Calculated properties

Ca2ZnNAs in P21/m was studied in PET-MAD-S 1.6 (machine-learned potential), where its G_H equals 41.47 GPa, its Hill Young's modulus E_H equals 102.1 GPa, its Hill-averaged Poisson ratio equals 0.231, its polycrystalline P-wave velocity equals 5.451 km/s, its isotropic aggregate V_S equals 3.222 km/s and its θ_D from elastic constants equals 394.9 K.
Within MACE-MPA-0 (machine-learned potential), Co3GaAl2 in No. 123 is found to have a G_H of 103.1 GPa, a Hill Young's modulus E_H of 261.1 GPa, an elastic modulus C11 of 285.3 GPa, an elastic modulus C12 of 137.2 GPa, an elastic modulus C13 of 136.6 GPa and an elastic modulus C33 of 282.9 GPa.
V5Mo2 in No. 12 was studied in PET-OMat-S (machine-learned potential), where its G_H equals 37.32 GPa, its Hill Young's modulus E_H equals 105.2 GPa, its Hill-averaged Poisson ratio equals 0.409, its polycrystalline P-wave velocity equals 5.687 km/s, its isotropic aggregate V_S equals 2.227 km/s and its θ_D from elastic constants equals 311.3 K.
Within EAM (force field), Ni8Cu in No. 139 is found to have a G_H of 84.60 GPa, a Hill Young's modulus E_H of 218.6 GPa, an elastic modulus C11 of 312.5 GPa, an elastic modulus C12 of 70.15 GPa, an elastic modulus C13 of 142.5 GPa and an elastic modulus C33 of 239.7 GPa.
Zr2FePtSb2 in No. 122 was studied in MACE-MPA-0 (machine-learned potential), where its G_H equals 59.33 GPa, its Hill Young's modulus E_H equals 157.3 GPa, its elastic modulus C11 equals 229.7 GPa, its elastic modulus C12 equals 115.1 GPa, its elastic modulus C13 equals 107.9 GPa and its elastic modulus C33 equals 235.0 GPa.
Ti3RhCo5Ir3 in No. 10 was studied in r2SCAN meta-GGA, where its G_H equals 139.9 GPa, its Hill Young's modulus E_H equals 356.6 GPa, its energy of mixing ΔE_mix (reference states: Ti3RhCo8 and Ti3RhIr8, both in space group P2/m) equals 47.47 meV atom⁻¹, its Hill-averaged Poisson ratio equals 0.275, its polycrystalline P-wave velocity equals 6.049 km/s and its isotropic aggregate V_S equals 3.371 km/s.
Ta6WMo in No. 139 was studied in SevenNet-l3i5 (machine-learned potential), where its G_H equals 33.45 GPa, its Hill Young's modulus E_H equals 94.94 GPa, its elastic modulus C11 equals 236.6 GPa, its elastic modulus C12 equals 177.0 GPa, its elastic modulus C13 equals 170.8 GPa and its elastic modulus C33 equals 245.4 GPa.
W2RuIr4Cu in P3m1 was studied in MACE-MPA-0 (machine-learned potential), where its G_H equals 125.7 GPa, its Hill Young's modulus E_H equals 331.6 GPa, its elastic modulus C11 equals 522.6 GPa, its elastic modulus C12 equals 227.6 GPa, its elastic modulus C13 equals 197.6 GPa and its elastic modulus C33 equals 475.0 GPa.
Within SevenNet-l3i5 (machine-learned potential), Ga4AlN2AsP2 in Pm is found to have a G_H of 32.80 GPa, a Hill Young's modulus E_H of 87.48 GPa, a maximum zone-centre vibrational frequency of the computational cell of 605.8 1/cm, an energy of mixing ΔE_mix (reference states: Ga4AlN2P3 and Ga4AlN2As3, both in space group R3m) of 4.810 meV atom⁻¹, a Hill-averaged Poisson ratio of 0.334 and a H_V (empirical estimate) of 4.953 GPa.
HgIn4As4Se in No. 160 was studied in DFT (PBEsol), where its G_H equals 23.70 GPa, its Hill Young's modulus E_H equals 62.11 GPa, its elastic modulus C11 equals 90.74 GPa, its elastic modulus C12 equals 37.94 GPa and its elastic modulus C13 equals 33.51 GPa.
Ag2SnSTe2 in No. 36 was studied in PET-OMAD-S (machine-learned potential), where its G_H equals 12.49 GPa, its Hill Young's modulus E_H equals 34.31 GPa, its Hill-averaged Poisson ratio equals 0.373, its polycrystalline P-wave velocity equals 3.229 km/s, its isotropic aggregate V_S equals 1.453 km/s and its θ_D from elastic constants equals 158.7 K.
Be3Zn3Si5GeAs12 in No. 1 was studied in PET-MAD-S 1.6 (machine-learned potential), where its G_H equals 50.41 GPa, its Hill Young's modulus E_H equals 122.7 GPa, its maximum zone-centre vibrational frequency of the computational cell equals 516.1 1/cm, its energy of mixing ΔE_mix (reference states: BeZnSi2As4 and BeZnGe2As4, both in space group C2) equals -0.527 meV atom⁻¹, its Hill-averaged Poisson ratio equals 0.217 and its polycrystalline P-wave velocity equals 5.548 km/s.
Within MACE-MPA-0 (machine-learned potential), V2Se3 in No. 8 is found to have a G_H of 21.88 GPa, a Hill Young's modulus E_H of 52.71 GPa, a Hill-averaged Poisson ratio of 0.205, a polycrystalline P-wave velocity of 3.263 km/s, an isotropic aggregate V_S of 1.988 km/s and a θ_D from elastic constants of 239.6 K.
Li4NpO5 in No. 87 was studied in MACE-MPA-0 (machine-learned potential), where its G_H equals 53.97 GPa, its Hill Young's modulus E_H equals 132.3 GPa, its elastic modulus C11 equals 126.3 GPa, its elastic modulus C12 equals 38.60 GPa, its elastic modulus C13 equals 56.46 GPa and its elastic modulus C33 equals 186.0 GPa.
Within PET-OMAD-S (machine-learned potential), BaMg2Bi2 in No. 139 is found to have a G_H of 15.32 GPa, a Hill Young's modulus E_H of 39.56 GPa, an elastic modulus C11 of 64.97 GPa, an elastic modulus C12 of 11.65 GPa, an elastic modulus C13 of 17.78 GPa and an elastic modulus C33 of 59.78 GPa.
Within DFT (PBEsol), Zn2STe in I-42d is found to have a G_H of 28.74 GPa, a Hill Young's modulus E_H of 74.80 GPa, an elastic modulus C11 of 87.04 GPa, an elastic modulus C12 of 49.67 GPa, an elastic modulus C13 of 51.08 GPa and an elastic modulus C33 of 86.29 GPa.